* Zr2TaNbGe2 (Immm): GGA-PBEsol (remark: doubtful: the average over energy may be far from the value at the Fermi level itself, and can even change the other way) density of states within about 0.2 eV of the Fermi level 0.471 states/eV per atom
* CuCo<sub>4</sub>Ta (F-43m), biaxial ε<sub>∥</sub> = +3%, (001) plane: GGA-PBEsol density of states within about 0.2 eV of the Fermi level 1.359 states/eV per atom, spin polarisation near the Fermi level -54.41 %, largest spin moment on one atom 0.805 μB, magnetocrystalline anisotropy (positive for an easy axis) 0.057 meV/atom, magnetocrystalline anisotropy per volume (positive for an easy axis) 0.775 MJ/m³, orbital moment of the most magnetic element 0.065 μB
* ordered Si<sub>2.5</sub>Sn<sub>1.5</sub>C (Cm), +2% [010] uniaxial strain: r²SCAN density of states within about 0.2 eV of the Fermi level 0.181 states/eV per atom
* Ta<sub>3</sub>V<sub>5</sub> (P4/mmm): TPSS density of states within about 0.2 eV of the Fermi level 1.609 states/eV per atom
* CsCl-type MnNi, biaxial ε<sub>∥</sub> = +1%, (001) plane: HSE06 density of states within about 0.2 eV of the Fermi level 0.125 states/eV per atom, spin polarisation near the Fermi level 99.99 %, largest spin moment on one atom 3.992 μB
* Ni<sub>2</sub>Mo<sub>3</sub>Nb<sub>4</sub> (P-3m1): OFR2 density of states within about 0.2 eV of the Fermi level 1.127 states/eV per atom
* Sc<sub>2</sub>Y<sub>2</sub>O (P4/mmm), pressurized to 6 GPa: LAK density of states within about 0.2 eV of the Fermi level 0.909 states/eV per atom
* L12 Pd<sub>3</sub>V, biaxial ε<sub>∥</sub> = +0.5%, (001) plane: r²SCAN (remark: doubtful: the run may have ended in a false, metastable or unconverged electronic or spin state) density of states within about 0.2 eV of the Fermi level 1.209 states/eV per atom, mean Fermi velocity 2.294 10⁵ m/s, spin polarisation near the Fermi level 79.13 %, energy relative to the unstrained cell 0.632 meV/atom, mean in-plane stress, positive in tension 1.500 GPa